Calculated properties

Formula & System & Functional & Remark & Result \\
\hline
I atom loss from gaseous FeI$_{2}$(CO) to form FeI(CO) & - & ωB97M-V//ωB97X-D3(BJ) & not checked against measurements & bond dissociation energy (BDE) at 0 K 2.24 eV \\
N$_{2}$O at the mono-H-terminated Si(111) surface, one H per topmost Si & coverage 0.87 per nm², reacted: split into N2 (unbound) and O (on Si), 1 N-O bond opened & HSE06-D3//r2SCAN+rVV10 & not checked against measurements; other products may be lower & adsorption energy of the reacted state relative to the gas-phase molecule (negative if exothermic) -3.72 eV \\